1. polar o-Hf0.5Zr0.5O2 with 6.25% of the cations replaced by Tb and 1.56% of the O sites left vacant as compensation, zero stress, one Hf15Zr15Tb2O63 SQS supercell, coherent switching path through the t-phase: HSE06 on r2SCAN+rVV10 geometries (remark: not checked against measurements) switching barrier 46.9 meV per formula unit
2. reaction Hf(MeCp)2(NH2)* → Hf(MeCp)2* + NH2* on Hf/N-terminated HfN(100): RPBE//rev-vdW-DF2 (remark: this method puts whole depositions too far uphill) reaction energy (each species adsorbed separately) 0.22 eV
3. the aqueous cleavage of the Si-O bond of SiF3-OTi(OH)3 (a cluster model of a silicate of Ti) by H3PO4, 3 further explicit waters, etchant at 1 mol/L, associative path: ωB97M-V/SMD//B3LYP-D4 (remark: this method missed its lab check; the vibrations don't confirm a saddle; includes the metal's uptake of water; the metal may hold too few waters; forms with a further bridge, which can be much lower, were left out) Gibbs energy of the third transition state relative to the separated reactants (Si-O breaks, 25 °C) 32.9 kJ/mol
4. polar orthorhombic (Pca21) HfO2 with Sr on 6.25% of the cation sites and Ta on 12.5% of the cation sites, cell and ions relaxed to zero stress, single Hf26Ta4Sr2O64 SQS cell, single-domain state, 1 along the long axis, 3 along P measured from the fluorite phase: DFT-PBEsol (remark: not checked against measurements) elastic constant C44 81 GPa, elastic constant C55 76 GPa, elastic constant C66 113 GPa
5. interstitial O near the interface of amorphous HfO2 on amorphous InGa3Zn2O8, 1.1 Å into the amorphous InGa3Zn2O8 from interface 1, bonded to 1 Hf + 1 O at charge +2, bonded to 1 Ga + 1 Hf + 1 In at charge -2: hybrid DFT (HSE06) (remark: one site in one model) net spin moment (charge state +2) 2 μB, length of the O atom's shortest bond, to O (charge state +2) 1.190 Å, intrinsic atomic orbital (IAO) charge of the O atom (charge state +2) 0.08 e, largest Hirshfeld spin of one atom, on O (charge state +2) 0.95 μB
6. boron nitride (BN) (F-43m, no. 216), N PKA, struck atom bonded to 4 B, 35.7 eV transferred, single event, 184 atoms per cell, 0 K, initial momentum along [-0.2 -1 -0.57], 29° off the direction to a bonded atom, B lying 1.4 Å downrange at a lateral offset of 0.8 Å: RPBE on r2SCAN geometries (remark: not checked against measurements) energy stored in the relaxed damage 14.35 eV
7. Si2H6/NiSi(010) (Ni/Si-terminated, axis convention b < a < c): detailed balance with unit sticking on optB88-vdW//rev-vdW-DF2 (remark: the same calculation in rev-vdW-DF2 missed its lab check on binding energies; an adsorbate has partly split) log10 of the desorption rate constant in s⁻¹ (200 °C) 3.4, log10 of the desorption rate constant in s⁻¹ (300 °C) 5.8, log10 of the desorption rate constant in s⁻¹ (400 °C) 7.6
8. reaction CH2CHCHCH* + O* → CH2CHCCH* + OH* on the Rh(100) surface: RPBE//rev-vdW-DF2 (remark: not checked against measurements) reaction energy (each species adsorbed separately) -0.38 eV
9. clean monoclinic HfO2(001) slab, Ta atom (bonded to 5 Cl, and to O of the surface) of intact adsorbed TaCl5, adsorbate coverage of 0.95 per nm²: HSE06 ΔSCF on r2SCAN+rVV10 geometries (remark: its lab check passed, but had no case like this; the surface is metastable, as it has a lower form; its calibration, in a metal, may not carry over; at best metastable, as a reacted form is lower; less sure for a transition metal in a compound) core-level Ta 4f7/2 binding energy (from the vacuum level of the adsorbate-free surface, calibrated to one measured line) 32.66 eV
10. ZrSiO4 (I41/amd), vacancy of Zr, charge -1, spin 1/2, about C1 symmetry, nucleus: O with 1 Si at 1.63 Å and 2 Zr at 2.13 to 2.34 Å, 2.76 Å from the atom with the most spin: hybrid DFT (HSE06) (remark: this charge is never the stable one; the state is in doubt) principal ¹⁷O hyperfine value (smallest in size) -0.68 MHz, principal ¹⁷O hyperfine value (middle in size) -0.82 MHz, principal ¹⁷O hyperfine value (largest in size) -17.4 MHz, core-polarization part of the isotropic ¹⁷O hyperfine coupling 4.34 MHz
11. bare Ge(100), with buckled dimers (p(2×2)), Cl atom (bonded to Al, and to Ge of the surface) of intact adsorbed AlMe2Cl, coverage 0.78 per nm²: PBEsol ΔSCF on r2SCAN+rVV10 geometries (remark: its lab check passed, but had no case like this; at best metastable, as a reacted form is lower) core-level Cl 2p3/2 binding energy (from the vacuum level of the adsorbate-free surface, calibrated to one measured line) 203.78 eV
12. Ni2Al3 (P-3m1, no. 164), vacancy-mediated migration of Ca, substitutional on the Ni site, paired with V_Ni: PBEsol on r2SCAN geometries (remark: the same calculation in r2SCAN missed its lab check; an upper bound) activation energy of diffusion at a fixed vacancy concentration 0.85 eV
13. silicon (Si) (Fd-3m, no. 227), beryllium interstitial at the extrinsic Frank partial, Burgers vector 1/3⟨111⟩, line along ⟨110⟩, fault plane (111), core structure: 5/7 ring, with every atom fourfold, one defect per 15.4 Å of line: HSE06 on r2SCAN geometries (remark: the same calculation in r2SCAN missed its lab check) binding energy to the dislocation (positive if they attract, Fermi level at mid-gap, charge 0 at the core and +1 in the bulk) 1.23 eV, binding energy to the dislocation (positive if they attract, charge +2) 0.90 eV, binding energy to the dislocation (positive if they attract, charge 0) 1.55 eV
14. amorphous Hf2Si2O5N2, reaction Hf-N + H2 → Hf-H + H-N of one molecule with one Hf-N bond, at one 2.41 Å bond picked as typical, with the attacked Hf bonded to 5 O and 3 N, and the leaving N to 2 Si and 2 Hf at angles of 90°, 97° and 129° to the bond: r2SCAN+rVV10 (remark: a learned potential made the glass; the attacked bond doesn't fully break; the product is barely a minimum) calculated gap of the cell at Γ (at the transition state) 3.35 eV
15. hydroxylated wurtzite ZnO(10-10), with 3.0 terminal OH, 3.0 bridging OH and 3.0 H2O per nm², adsorbed product of the step O-H* + BCl3 → O-BCl2* + HCl, coverage 0.75 per nm²: r2SCAN on r2SCAN+rVV10 geometries (remark: the product may have lower forms) shift of the vacuum level by the adsorbate (relative to the adsorbate-free surface) 0.36 eV
16. gallium arsenide (GaAs) (F-43m, no. 216), Ga-site B at a perfect (undissociated) screw dislocation, Burgers vector 1/2⟨110⟩, line along ⟨110⟩, core structure: glide set, reconstructed with a double period, one defect per 16.0 Å of line: DFT (r2SCAN) distance from B to its nearest atom (at the core, charge 0) 2.12 Å, Löwdin charge of B (at the core, charge 0) -0.38 e, distance of its best site from the core's centre (charge 0) 4.5 Å, excess Voronoi volume of its best site in the clean core (charge 0) -3.1 %
17. O vacancy defect near the polar-face SiO2/4H-SiC interface, model no. 3, 2.7 Å into a-SiO2 from interface 1, SiO2/4H-SiC(0001) (Si face), 2 Si neighbors: DFT (r2SCAN) (remark: one site in one model; shallow levels aren't counted) stable charge with the Fermi level at the VBM of 4H-SiC 2 e, stable charge with the Fermi level at the CBM of 4H-SiC 0.00 e
18. Zr(MeCp) adsorbed on Al-terminated D023-ZrAl3(110): rev-vdW-DF2 (remark: this method missed its lab check) formation energy (against Zr(s), CH4(g) and H2(g)) 3.88 eV
19. reactant-side complex along the gas-phase abstraction path from Ga(C2H5)3 + CH3 to Ga(C2H4)(C2H5)2 + CH4, 2S+1 = 2: ωB97X-D3(BJ) C-H distance (bond that the reaction breaks) 1.10 Å, C-H Mayer bond order (bond that the reaction breaks) 0.97, C-H distance (bond that the reaction forms) 3.30 Å, C-H Mayer bond order (bond that the reaction forms) 0.00
20. amorphous In-Ga oxide (In:Ga = 1:2), O atom (of a hydroxyl; neighbours Ga at 1.85 Å (which has 4 O), In at 2.20 Å (6 O); H at 1.003 Å; 1.0 Å from the defect) at interstitial H (charge +1; as a hydroxyl; nearest metals Ga at 2.4 Å, Ga at 2.5 Å, In at 2.6 Å, Ga at 2.9 Å and In at 3.3 Å), 1 eV broadening, energy scale calibrated to ZnO's measured peak: LAK with a full core hole on r2SCAN geometries (remark: not checked against measurements; a learned potential made the glass; includes a lasting rearrangement of the glass) peak cross-section of the O K-edge absorption (1st of 3 peaks) 0.79 Mb, peak cross-section of the O K-edge absorption (2nd of 3 peaks) 1.13 Mb, peak cross-section of the O K-edge absorption (3rd of 3 peaks) 0.68 Mb
21. grain-boundary diffusion of Ir vacancies along the Σ3 (111)[1-10] symmetric tilt boundary of CsCl-type IrAl: DFT (r2SCAN) (remark: not checked against measurements) segregation energy from the same defect in bulk IrAl (negative if bound) 1.36 eV
22. β-Si3N4(0001) with 6.0 F and 6.0 NH per nm², C atom (in C6H18N3Zr; bonded to 3 H and N; one of 6 alike) of reacted Zr(NMe2)4 (split into C6H18FN3Zr (with F from the slab, with no bond to the surface) and C2H6N (on Si)), coverage 0.67 per nm²: r2SCAN on r2SCAN+rVV10 geometries (remark: other products may be lower) Bader charge of C (ground state) 0.36 e, Bader charge of C (with the core hole, counting its charge) -0.77 e, adsorbate's gain of Bader electrons with the core hole (which overstates the charge transfer) 0.07, range of the initial-state C 1s shifts over the like atoms (highest less lowest) 0.21 eV
23. near-interface Si vacancy, HfO2/SiO2 on (110) Si, 2.7 Å into the Si from interface 4, the lower (110) face of Si against SiO2, at a site bonded to 4 Si: DFT (r2SCAN) (remark: one site in one model; one charge is only metastable; a nearby site is lower; a lower state of another sort isn't counted; not converged with the cell's size; the same calculation in HSE06 missed its lab check) transition level above valence band of Si (+2/+1) -0.15 eV
24. monoclinic ZrO2 (P21/c), Sb on Zr's site, net spin 0 μB at charge +1 and 1 μB at charge 0: HISS (remark: one charge is never the lowest (negative U); the host also self-traps holes; such values missed their lab check) vertical emission energy if radiative (hole capture at charge 0) 2.57 eV, vertical photoionization energy (hole release from charge +1) 5.91 eV